Computed values

HSE06-D3(BJ)//r²SCAN+rVV10 run on Cl-covered m-HfO2(-111) (terminal: 2.3 nm⁻², bridging: 6.9 nm⁻²), reaction Cl* + aniline → NHPh* + HCl, A = 1.31 nm² per cell (remark: r2SCAN+rVV10 missed its lab check on barriers; a lower path may exist; includes the strain of a crowded layer; the saddle may be that of another motion) finished: ΔE‡ (from the adsorbed state) = 1.44 eV, TS energy relative to separated reactants = 0.69 eV
transition-state theory on r²SCAN+rVV10 run on clean Ru(0001) surface, reaction [C4H9S]* + SiH2(NEt2)2 → NEt2* + [C4H9S]SiH2(NEt2) (SiH2(NEt2)2 = bis(diethylamino)silane) at a full inhibitor layer of butanethiol (bound by BuSH → C4H9S* + ½ H2; 5.7 per nm²), 10 Pa gas pressure, 1.57 nm² cell (remark: not checked against measurements; from a constrained structure, not a true saddle; with estimated vibrations) finished: log10 of the prefactor of the reaction from the adsorbed state in s⁻¹ at 250 °C = 11.4, decadic logarithm of the rate coefficient in s⁻¹ for reaction out of the adsorbed state at 250 °C = -57.1
transition-state theory on optB88-vdW//r²SCAN+rVV10 run on bare TiN(100), reaction [C2H5O]* + HfCl4 → Cl* + [C2H5O]HfCl3 at a full inhibitor layer of ethanol (bound by EtOH → C2H5O* + ½ H2; 6.7 per nm²), less one molecule per cell,, 1.78 nm² cell, gas at 10 Pa (remark: not checked against measurements; from a constrained structure, not a true saddle; the constraint may raise the top; the products lie above the transition state; with estimated vibrations) finished: decadic logarithm of the rate coefficient in s⁻¹ for reaction out of the adsorbed state at 250 °C = 7.0
transition-state theory on r²SCAN+rVV10 run on clean Co(0001) surface, reaction Ru(EtCp)(NC4H4) → C11H12NRu* + H* (by C-H scission; Ru(EtCp)(NC4H4) = (ethylcyclopentadienyl)(pyrrolyl)ruthenium), 10 Pa gas pressure, 0.84 nm² cell (remark: this method missed its lab check on sticking probabilities; a higher saddle may lie on the way; crowded by its periodic images; the adsorbed molecule has a nearly broken bond) finished: Arrhenius activation energy for reaction from the adsorbed state (250 °C) = 1.15 eV, log10 of the prefactor of the reaction from the adsorbed state in s⁻¹ at 250 °C = 12.9, decadic logarithm of the rate coefficient in s⁻¹ for reaction out of the adsorbed state at 250 °C = 1.9
optB88-vdW//r²SCAN+rVV10 run on clean Pt(111) surface, reaction C6H9* + H2O → hexyne + OH* at a full inhibitor layer of 3-hexyne (bound by hexyne → C6H9* + ½ H2; 3.0 per nm²), A = 1.67 nm² per cell (remark: r2SCAN+rVV10 missed its lab check on layers' densities and losses) finished: ΔE‡ (from the adsorbed state) = 1.84 eV, TS energy relative to separated reactants = 1.56 eV, E(adsorbed products) − E(separated reactants) = 0.43 eV, overall reaction energy, separated reactants to separated products = 2.14 eV, gaseous product desorption energy = 1.71 eV
r²SCAN+rVV10 run on OCH3-functionalized α-cristobalite SiO2(101) (4.9 groups nm⁻²), reaction MoOCl4 → MoOCl4* (with its Mo=O added across a bond of the surface's Si, which opens), A = 1.63 nm² per cell finished: Bader charge of the reacting Si atom at the transition state = 3.31 e, Bader charge of the reacting Mo atom at the transition state = 2.49 e
transition-state theory on ωB97M-V//r²SCAN+rVV10 run on Si0.5Ge0.5(100) terminated with OH on the Si atom and H on the Ge atom of every dimer, on alternate sides of the row, reaction O-H* + HfCl4 → O-HfCl3* + HCl, 10 Pa gas pressure, 1.22 nm² cell (remark: not checked against measurements; one random arrangement of the alloy) finished: Arrhenius activation energy for desorption of the gaseous product at 250 °C = 0.37 eV, common logarithm of k_des in s⁻¹ for the volatile product at 250 °C = 12.1
transition-state theory on rev-vdW-DF2//r²SCAN+rVV10 (no better than guessing on published processes) run on dimerized Si(100) (2×1) with one Si-H bond on every dimer atom vs. a-SiO2 with [OH] = 4.1 nm⁻², initial uptake of bis(acetylacetonato)dicarbonylruthenium with no inhibitor, precursor pressure at the surface 10 Pa (remark: this method missed its lab check on sticking probabilities; first steps on ideal surfaces, not a film's selectivity; one patch of a glass that a learned potential made; the slab has a lower form; this approach missed its lab check on selectivity; uptake on H-terminated Si may be too low; uptake on SiO2 is rough) finished: log10 uptake selectivity (rate on H-terminated Si over rate on SiO2) at 250 °C = -4.1, log10 uptake selectivity (rate on H-terminated Si over rate on SiO2) at 350 °C = -4.0
rev-vdW-DF2//r²SCAN+rVV10 run on clean Mo(110) surface, reaction MoO2Cl2 → MoO2Cl* + Cl* at a full inhibitor layer of pyridine (bound by pyridine → C5H4N* + ½ H2; 4.6 per nm²), A = 1.54 nm² per cell (remark: not checked against measurements) finished: TS energy relative to separated reactants = -0.11 eV, E(adsorbed products) − E(separated reactants) = -0.69 eV
HSE06-D3(BJ)//r²SCAN+rVV10 run on (0001)-oriented β-Si3N4 surface exposing 6.0 Si-H sites/nm² and 6.0 NH sites/nm², reaction Si-H* + MoCl5 → Si-Cl* + MoHCl4, A = 1.50 nm² per cell (remark: r2SCAN+rVV10 missed its lab check on barriers) finished: TS energy relative to separated reactants = -0.08 eV
transition-state theory on optB88-vdW//r²SCAN+rVV10 run on clean (001) surface of C54-type TiSi2, reaction C2H3O2* + H2 → AcOH + H* at a full inhibitor layer of acetic acid (bound by AcOH → C2H3O2* + H*; 3.2 per nm²), 10 Pa gas pressure, 1.57 nm² cell (remark: r2SCAN+rVV10 missed its lab check on layers' densities and losses; other bonds change too; the loss may only thin the layer; the saddle covers only part of the step; the slab has a lower form) finished: log10 of the net rate per site in s⁻¹ at 150 °C, ignoring competing reactions = -11.2, log10 of the net rate per site in s⁻¹ at 250 °C, ignoring competing reactions = -7.3, log10 of the net rate per site in s⁻¹ at 350 °C, ignoring competing reactions = -4.7, log10 of the net rate per site in s⁻¹ at 450 °C, ignoring competing reactions = -3.1
r²SCAN+rVV10 run on amorphous Al2O3 with 7.2 OH per nm², reaction MoCl5 → MoCl4* + Cl* at a full inhibitor layer of phenylphosphonic acid (bound by PhPO3H2 + OH* → PC6H6O3* + H2O; 3.6 per nm²), 1.11 nm² cell (remark: an unconfirmed saddle; one patch of a glass that a learned potential made; the slab has a lower form) finished: Mo–O distance of the forming or breaking bond in the activated complex = 2.93 Å, Cl–Al distance of the forming or breaking bond in the activated complex = 2.99 Å, Mo–Cl distance of the forming or breaking bond in the activated complex = 2.38 Å, O–Al distance of the forming or breaking bond in the activated complex = 1.85 Å
transition-state theory on HSE06-D3(BJ)//r²SCAN+rVV10 run on Ge(100)-(2×1) with two H per dimer, one on each dimer atom, Mo(CO)6 adsorbed, A = 1.28 nm² per cell (remark: not checked against measurements) finished: log10(k_des/s⁻¹) for molecular desorption at 150 °C = 10.9, log10(k_des/s⁻¹) for molecular desorption at 250 °C = 12.0, log10(k_des/s⁻¹) for molecular desorption at 350 °C = 12.7
transition-state theory on HSE06-D3(BJ)//r²SCAN+rVV10 run on a-Si2N2O with NH2, OH and NH surface densities of 1.7, 3.4 and 3.4 nm⁻², reaction N-H* + Ru(EtCp)2 → N-Ru(EtCp)* + EtCpH (Ru(EtCp)2 = bis(ethylcyclopentadienyl)ruthenium) at a full inhibitor layer of (dimethylamino)trimethylsilane (bound by SiMe3(NMe2) + H* → SiC3H9* + C2H7N; 2.5 per nm²), 10 Pa gas pressure, 1.18 nm² cell (remark: not checked against measurements; a higher saddle may lie on the way; from a constrained structure, not a true saddle; its edge-sharing tetrahedra may be unusually reactive; one patch of a glass that a learned potential made; the slab has a lower form; with estimated vibrations) finished: log10 of the net rate per site in s⁻¹ at 150 °C, ignoring competing reactions = -36.8, log10 of the net rate per site in s⁻¹ at 250 °C, ignoring competing reactions = -30.0, log10 of the net rate per site in s⁻¹ at 350 °C, ignoring competing reactions = -25.4
transition-state theory on rev-vdW-DF2//r²SCAN+rVV10 run on amorphous WO3 with 4.1 OH per nm² (a model of tungsten's native oxide), carrying the product of Mo(PhEt)2 → Mo(PhEt)* + PhEt, H2 adsorbed, A = 1.46 nm² per cell (remark: not checked against measurements; one patch of a glass that a learned potential made; the precursor's own reaction is doubtful) finished: molecular desorption activation energy from the local Arrhenius slope at 250 °C = 0.01 eV, log10(k_des/s⁻¹) for molecular desorption at 250 °C = 13.0, log10(k_des/s⁻¹) for molecular desorption at 350 °C = 13.0, log10(k_des/s⁻¹) for molecular desorption at 450 °C = 13.0
transition-state theory on optB88-vdW//r²SCAN+rVV10 run on clean Cu(100) surface, reaction Ru(tmm)(CO)3 → C7H5O3Ru* + H* (by C-H scission; Ru(tmm)(CO)3 = tricarbonyl(trimethylenemethane)ruthenium), 10 Pa gas pressure, 1.01 nm² cell (remark: r2SCAN+rVV10 missed its lab check on sticking probabilities) finished: decadic logarithm of the reverse reaction rate constant, k in s⁻¹, at 250 °C = 8.4, log10 of the reaction probability at 250 °C = -7.5
transition-state theory on r²SCAN+rVV10 run on clean W(110) surface, reaction Hf(NMe2)4 → Hf(NMe2)3* + NMe2* (Hf(NMe2)4 = tetrakis(dimethylamido)hafnium) at a full inhibitor layer of phenol (bound by phenol → C6H5O* + ½ H2; 2.7 per nm²), 10 Pa gas pressure, 1.48 nm² cell (remark: not checked against measurements; the product can fall back, so it assumes a further step that takes 1 s; with estimated vibrations) finished: log10 of the net rate per site in s⁻¹ at 150 °C, ignoring competing reactions = -10.2, log10 of the net rate per site in s⁻¹ at 250 °C, ignoring competing reactions = -11.9, log10 of the net rate per site in s⁻¹ at 350 °C, ignoring competing reactions = -13.1
transition-state theory on HSE06-D3(BJ)//r²SCAN+rVV10 run on Cu2O(100) with 5.6 bridging OH per nm² (a model of copper's native oxide), reaction O-H* + MoO2(acac)2 → O-MoO2(acac)* + Hacac (MoO2(acac)2 = bis(acetylacetonato)dioxomolybdenum), 1.43 nm² cell, gas at 10 Pa (remark: r2SCAN+rVV10 missed its lab check on sticking probabilities; a lower path may exist; a structure isn't fully relaxed; crowded by its periodic images; the saddle covers only part of the step) finished: decadic logarithm of the reverse reaction rate constant, k in s⁻¹, at 250 °C = 12.8
transition-state theory on optB88-vdW//r²SCAN+rVV10 run on amorphous MoO3 with an OH density of 4.1 nm⁻², as a model of native Mo oxide, reaction [C5H4N]H* + MoO2Cl2 → [C5H4N]MoO2Cl* + HCl at a full inhibitor layer of pyridine (bound by pyridine → C5H4N* + H*; 2.0 per nm²), 10 Pa gas pressure, 1.46 nm² cell (remark: not checked against measurements; a structure isn't fully relaxed; from a constrained structure, not a true saddle; its electronic state is in doubt; one patch of a glass that a learned potential made; with estimated vibrations) finished: log10 of the net rate per site in s⁻¹ at 250 °C, ignoring competing reactions = 0.4, log10 of the net rate per site in s⁻¹ at 400 °C, ignoring competing reactions = 2.8, log10 of the net rate per site in s⁻¹ at 550 °C, ignoring competing reactions = 2.4